cubic RuCoGa₂ in Fm3̄m, (1 1 0) slab, d_slab = 4.1 Å by DFT-LDA => density of states within about 0.2 eV of the Fermi level 1.321 states/eV per atom, spin polarisation near the Fermi level -58.14 %, largest spin moment on one atom 1.035 μB
trigonal LaAu₂AgAl₂ in P3̄m1 by HSE06 hybrid DFT => density of states within about 0.2 eV of the Fermi level 0.417 states/eV per atom
Ir3RhAl4 in I4/mmm, (100) surface, 10.6 Å film by HSE06 hybrid DFT (remark: doubtful) => density of states within about 0.2 eV of the Fermi level 0.237 states/eV per atom
Te in Pm-3m by OFR2 => density of states within about 0.2 eV of the Fermi level 0.579 states/eV per atom, mean Fermi velocity 15.13 10⁵ m/s
tetragonal NbRhAu in I4mm, (1 1 0) slab, d_slab = 9.5 Å by MGGAC => density of states within about 0.2 eV of the Fermi level 0.560 states/eV per atom
Ti7Nb3 in C2/m, (100) surface, 13.0 Å film by HSEsol => density of states within about 0.2 eV of the Fermi level 1.060 states/eV per atom
cubic CuSn₂ in Fm3̄m by DFT (PBEsol) (remark: doubtful) => density of states within about 0.2 eV of the Fermi level 0.500 states/eV per atom, mean Fermi velocity 10.73 10⁵ m/s
hexagonal V₄InAlC₂ in P6̄m2, (112̄0) slab, d_slab = 7.3 Å by r2SCAN meta-GGA => density of states within about 0.2 eV of the Fermi level 0.659 states/eV per atom
hexagonal MgFe₂ in P6₃/mmc, (101̄0) slab, d_slab = 4.1 Å by WC => density of states within about 0.2 eV of the Fermi level 1.079 states/eV per atom, spin polarisation near the Fermi level -51.03 %, largest spin moment on one atom 2.874 μB
ZrIrNiAl in F-43m, (110) surface, 6.6 Å film by DFT (PBEsol) => density of states within about 0.2 eV of the Fermi level 0.582 states/eV per atom
orthorhombic Fe₅Al₆ in Immm, (0 0 1) slab, d_slab = 17.7 Å by MGGAC => density of states within about 0.2 eV of the Fermi level 0.552 states/eV per atom, spin polarisation near the Fermi level -37.67 %, largest spin moment on one atom 2.587 μB
trigonal BaMgZn₂Ga₂ in P3̄m1 by r2SCAN+SOC => density of states within about 0.2 eV of the Fermi level 0.420 states/eV per atom
trigonal MgYNi₂Si₂ in P3̄m1, (112̄0) slab, d_slab = 8.1 Å by BLYP => density of states within about 0.2 eV of the Fermi level 0.655 states/eV per atom
tetragonal BaRh₂Ge₂ in I4/mmm by BEEF-vdW => density of states within about 0.2 eV of the Fermi level 0.272 states/eV per atom
Fe₂Co₃, film, in (0001) orientation,, thickness ≈ 8 Å, indexed as {111} in the underlying cubic cell, Mn substituted for the outermost Co by DFT (PBEsol) => density of states within about 0.2 eV of the Fermi level 1.096 states/eV per atom, spin polarisation near the Fermi level -48.12 %, largest spin moment on one atom 3.787 μB
trigonal Ta₂Nb in P3̄m1, (101̄0) slab, d_slab = 8.0 Å by SCAN => density of states within about 0.2 eV of the Fermi level 1.392 states/eV per atom